Simulation summary

* anti-CdCl2-type cesium oxide, (11-20) facet, 10.3 Å thick film: PBE0@PBE CBM depth below vacuum 0.94 eV; vs experiment: Cs2O (R-3m): electron affinity 0.6 eV (n-type)
* stage-2 lithiated graphite (LiC12), free-standing 2D crystal, 2 ML: r2SCAN+D4 electronic density of states near the Fermi level (within about 0.2 eV) 0.131 states/eV per atom
* cubic zirconium trialuminide, Ta-on-Zr substitution, 1/8 substitution: r2SCAN meta-GGA lattice parameter a 4.070 Å, mean dopant-site bond length (CN = 12) 2.850 Å, relative change in volume per atom -1.109 %
* AlIn2Hf9 [P4/mmm]: HSE06 hybrid DFT electronic density of states near the Fermi level (within about 0.4 eV) 0.658 states/eV per atom
* AlGa4In2As7 [R3m]: HSE06 hybrid DFT computed largest energy gap near the Fermi level 0.677 eV, computed energy separation between the highest filled and lowest empty states 0.677 eV
* Zn2BeSTe2 [P63mc], (10-10) facet, 10.4 Å thick film: DFT (PBEsol) E_vac − E_VBM 5.02 eV
* Sn2AuNiLa [Cmme], Sb-on-Sn substitution (5-fold site), 1/12 substitution: PET-MAD-S 1.6 (machine-learned potential) energy of substitution -0.25 eV
* MoWTa3 [C2/m], (001) facet, 11.1 Å thick film: BEEF-vdW (remark: doubtful: it includes the strain energy of another functional's geometry) E_surf 3.46 J m⁻²
* InCa3N3 [P63/m], (0001) facet, 10.0 Å thick film: HISS+SOC CBM depth below vacuum 2.54 eV
* BiCa, (10-10)-oriented slab, approx. thickness 13 Å, Ba instead of the outermost Ca: DFT (PBEsol) average nearest-neighbor distance ⟨dNN⟩ 3.247 Å, thickness between the outermost atoms 11.71 Å, distance from a substituted site to the nearest host atom in the film 3.365 Å
* CuCaAs [P-62m]: r2SCAN meta-GGA formation energy per atom -0.84 eV/atom
* MnTiF6 (manganese hexafluorotitanate) [Fm-3m]: r2SCAN meta-GGA magnetic moment 0.62 Bohr magnetons per atom
* WBa2O3F4 [Cc], Br-on-F substitution (site 3 of 4), 1/16 substitution: DFT (PBEsol) (remark: doubtful: the cell isn't fully relaxed) energy of substitution 2.86 eV
* InLaMgSr [P4mm], (110) facet, 11.1 Å thick film: HSE06 hybrid DFT WF 3.09 eV
* Ba5Zn4Ga [P4/mmm], (101) surface, 11.7 Å film: HSE06 hybrid DFT computed energy gap 0.00 eV
* Cu5Pd7 [C2/m], (100) facet, 10.8 Å thick film: r2SCAN meta-GGA E_surf 1.79 J m⁻²